1. vacancy-compensated Dy-doped Hf0.5Zr0.5O2 (monoclinic, P21/c) with 18.8% Dy on cation sites and 4.69% vacancies on O sites, cell and ions relaxed to zero stress, single Hf13Zr13Dy6O61 SQS cell: DFT-PBEsol (remark: not checked against measurements) shortest lattice parameter of the pseudocubic cell 5.187 Å, intermediate axis length of the pseudocubic unit cell 5.216 Å, largest pseudocubic lattice parameter 5.326 Å
2. vacancy-compensated Gd-doped HfO2 (monoclinic, P21/c) with 6.25% Gd on cation sites and 1.56% vacancies on O sites, epitaxial constraint: polar phase (111), biaxial strain +2%, orientation of lowest energy for this phase, 1 SQS, Hf30Gd2O63: DFT-r2SCAN (remark: not checked against measurements) shortest lattice parameter of the pseudocubic cell 4.986 Å, intermediate axis length of the pseudocubic unit cell 5.146 Å, largest pseudocubic lattice parameter 5.319 Å
3. titanium-doped o-Hf0.5Zr0.5O2 (Pbcn), dopant content 6.25% of cation sites, cell and ions relaxed to zero stress, single Hf15Zr15Ti2O64 SQS cell: DFT-r2SCAN (remark: not checked against measurements) shortest lattice parameter of the pseudocubic cell 4.925 Å, intermediate axis length of the pseudocubic unit cell 5.204 Å, largest pseudocubic lattice parameter 5.712 Å
4. HfO2 with the monoclinic P21/c structure and dual cation substitution by Y (6.25%) and Ta (6.25%), epitaxial constraint: polar phase (001), biaxial strain 0%, orientation of lowest energy for this phase, 1 SQS, Hf28Y2Ta2O64: DFT (LDA) (remark: not checked against measurements) shortest lattice parameter of the pseudocubic cell 4.989 Å, intermediate axis length of the pseudocubic unit cell 5.189 Å, largest pseudocubic lattice parameter 5.211 Å
5. tetragonal P42/nmc Hf0.5Zr0.5O2 with Zn substituting 9.38% of the cation sites and charge-compensating vacancies on 4.69% of the O sites, cell and ions relaxed to zero stress, single Zr15Hf14Zn3O61 SQS cell: DFT (LDA) (remark: not checked against measurements; the tetragonal cell is distorted, and is tetragonal only on average) shortest lattice parameter of the pseudocubic cell 5.012 Å, intermediate axis length of the pseudocubic unit cell 5.061 Å, largest pseudocubic lattice parameter 5.071 Å
6. tetragonal P42/nmc ZrO2 co-doped with Al on 6.25% of cation sites and F on 3.12% of anion sites, cell and ions relaxed to zero stress, single Zr30Al2O62F2 SQS cell: DFT-r2SCAN (remark: not checked against measurements) shortest lattice parameter of the pseudocubic cell 5.077 Å, intermediate axis length of the pseudocubic unit cell 5.083 Å, largest pseudocubic lattice parameter 5.233 Å
7. Hf0.5Zr0.5O2:Ti (Pca2₁, Ti on 6.25% of cation sites), epitaxial constraint: polar phase (001), biaxial strain -3%, orientation of lowest energy for this phase, 1 SQS, Hf15Zr15Ti2O64: DFT (LDA) (remark: not checked against measurements) shortest lattice parameter of the pseudocubic cell 4.827 Å, intermediate axis length of the pseudocubic unit cell 5.030 Å, largest pseudocubic lattice parameter 5.239 Å
8. tetragonal P42/nmc Hf0.5Zr0.5O2 with Al substituting 6.25% of the cation sites and charge-compensating vacancies on 1.56% of the O sites, epitaxial constraint: polar phase (001), biaxial strain -2%, orientation of lowest energy for this phase, 1 SQS, Hf15Zr15Al2O63: DFT-PBEsol (remark: not checked against measurements) shortest lattice parameter of the pseudocubic cell 4.914 Å, intermediate axis length of the pseudocubic unit cell 5.088 Å, largest pseudocubic lattice parameter 5.126 Å
9. tetragonal (P42/nmc) Hf0.5Zr0.5O2 with Gd on 12.5% of the cation sites and compensating vacancies on 3.12% of the O sites, clamped to the polar phase's (001) plane at 0% biaxial strain, in its own lowest orientation, one quasi-random Hf14Zr14Gd4O62 cell: DFT-r2SCAN (remark: not checked against measurements; the tetragonal cell is distorted, and is tetragonal only on average) shortest lattice parameter of the pseudocubic cell 5.098 Å, intermediate axis length of the pseudocubic unit cell 5.117 Å, largest pseudocubic lattice parameter 5.285 Å
10. tetragonal (P42/nmc) HfO2 with Ce on 12.5% of the cation sites, with the dopants filling adjacent cation planes in turn, normal to the polar phase's b axis, stress-free, Hf28Ce4O64 cell: DFT-HSE06 (remark: not checked against measurements) shortest lattice parameter of the pseudocubic cell 5.103 Å, intermediate axis length of the pseudocubic unit cell 5.108 Å, largest pseudocubic lattice parameter 5.221 Å
11. tetragonal (P42/nmc) HfO2 with Si on 6.25% of the cation sites, clamped to the polar phase's (111) plane at 0% biaxial strain, in its own lowest orientation, one quasi-random Hf30Si2O64 cell: DFT (LDA) (remark: not checked against measurements; the tetragonal cell is distorted, and is tetragonal only on average) shortest lattice parameter of the pseudocubic cell 5.007 Å, intermediate axis length of the pseudocubic unit cell 5.024 Å, largest pseudocubic lattice parameter 5.145 Å
12. monoclinic (P21/c) HfO2 with Sr on 3.12% of the cation sites and compensating vacancies on 1.56% of the O sites, clamped to the polar phase's (111) plane at -2% biaxial strain, in its own lowest orientation, one quasi-random Hf31SrO63 cell: DFT-r2SCAN (remark: not checked against measurements; the monoclinic phase is strongly distorted) shortest lattice parameter of the pseudocubic cell 5.047 Å, intermediate axis length of the pseudocubic unit cell 5.153 Å, largest pseudocubic lattice parameter 5.369 Å
13. polar orthorhombic (Pca21) Hf0.5Zr0.5O2 with Ce on 6.25% of the cation sites, clamped to the polar phase's (001) plane at +2% biaxial strain, in its own lowest orientation, one quasi-random Hf15Zr15Ce2O64 cell: r²SCAN+rVV10 (remark: not checked against measurements) shortest lattice parameter of the pseudocubic cell 5.005 Å, intermediate axis length of the pseudocubic unit cell 5.168 Å, largest pseudocubic lattice parameter 5.376 Å
14. Gd-doped antipolar orthorhombic Pbca Hf0.5Zr0.5O2 with 12.5% Gd on the cation sites and 3.12% charge-compensating O vacancies on the O sites, cell and ions relaxed to zero stress, single Hf14Zr14Gd4O62 SQS cell: r²SCAN+rVV10 (remark: not checked against measurements) shortest lattice parameter of the pseudocubic cell 5.071 Å, intermediate axis length of the pseudocubic unit cell 5.135 Å, largest pseudocubic lattice parameter 5.268 Å
15. tetragonal P42/nmc phase of ZrO2 in which strontium replaces 6.25% of the cations, filling consecutive cation planes normal to the polar phase's b axis one at a time, and 3.12% of the oxygen atoms are removed for charge balance, no applied stress or strain, modeled with a Zr30Sr2O62 cell: DFT-PBEsol (remark: not checked against measurements) shortest lattice parameter of the pseudocubic cell 5.119 Å, intermediate axis length of the pseudocubic unit cell 5.122 Å, largest pseudocubic lattice parameter 5.135 Å
16. antipolar orthorhombic (Pbca) HfO2 with Zr on 50% of the cation sites, stress-free, one quasi-random Hf16Zr16O64 cell: DFT-r2SCAN shortest lattice parameter of the pseudocubic cell 5.026 Å, intermediate axis length of the pseudocubic unit cell 5.080 Å, largest pseudocubic lattice parameter 5.249 Å